{"formula": "GaLa₂Te", "sg": "No. 63", "case": "neutral Te vacancy", "xc": "r2SCAN+rVV10", "net moment change per monovacancy (ΔM_vac) [Bohr magnetons]": 0.75}
{"formula": "Cu₃Tb₈Te₁₆", "sg": "No. 1", "case": "neutral Cu vacancy", "xc": "r2SCAN+rVV10", "remark": "4f moments left out", "net moment change per monovacancy (ΔM_vac) [Bohr magnetons]": 0.00}
{"formula": "TeS₄O₁₄", "sg": "No. 14", "case": "neutral O vacancy", "xc": "r2SCAN+rVV10", "net moment change per monovacancy (ΔM_vac) [Bohr magnetons]": 0.00}
{"formula": "RuTiBiO₆", "sg": "No. 149", "case": "neutral O vacancy", "xc": "r2SCAN", "net moment change per monovacancy (ΔM_vac) [Bohr magnetons]": 2}
{"formula": "FeGd₃O₆", "sg": "No. 36", "case": "neutral Fe vacancy", "xc": "r2SCAN+U", "net moment change per monovacancy (ΔM_vac) [Bohr magnetons]": 6}
{"formula": "V5Ga2C3", "sg": "R-3m", "case": "neutral Ga vacancy", "xc": "PBEsol", "net moment change per monovacancy (ΔM_vac) [Bohr magnetons]": 0.00}
{"formula": "CdCo₃N", "sg": "No. 221", "case": "neutral N vacancy", "xc": "r2SCAN", "net moment change per monovacancy (ΔM_vac) [Bohr magnetons]": 1.24}
{"formula": "Ta₄Sr₃O₁₂", "sg": "No. 204", "case": "neutral O vacancy", "xc": "r2SCAN", "net moment change per monovacancy (ΔM_vac) [Bohr magnetons]": 0.00}
{"formula": "Zn₃CdS₄", "sg": "No. 215", "case": "neutral Zn vacancy", "xc": "r2SCAN", "net moment change per monovacancy (ΔM_vac) [Bohr magnetons]": 1.54}
{"formula": "IrTiCa₂O₆", "sg": "No. 14", "case": "neutral O vacancy", "xc": "r2SCAN", "net moment change per monovacancy (ΔM_vac) [Bohr magnetons]": -0.01}
{"formula": "GaPt₂Ca₂", "sg": "No. 15", "case": "neutral Ca vacancy", "xc": "LDA", "net moment change per monovacancy (ΔM_vac) [Bohr magnetons]": 0.00}
{"formula": "BiNaTe₂", "sg": "No. 166", "case": "neutral Te vacancy", "xc": "r2SCAN", "net moment change per monovacancy (ΔM_vac) [Bohr magnetons]": 0.00}
{"formula": "Li₂BrCl", "sg": "No. 156", "case": "neutral Li vacancy", "xc": "r2SCAN", "net moment change per monovacancy (ΔM_vac) [Bohr magnetons]": 1}
{"formula": "InZn₃AgS₅", "sg": "No. 1", "case": "neutral S vacancy", "xc": "r2SCAN", "net moment change per monovacancy (ΔM_vac) [Bohr magnetons]": 0.00}
{"formula": "ferruccite (NaBF4)", "sg": "Cmcm", "case": "neutral B vacancy", "xc": "r2SCAN+rVV10", "net moment change per monovacancy (ΔM_vac) [Bohr magnetons]": 1}
{"formula": "RuAsSe", "sg": "No. 14", "case": "neutral Se vacancy", "xc": "r2SCAN", "net moment change per monovacancy (ΔM_vac) [Bohr magnetons]": 0.00}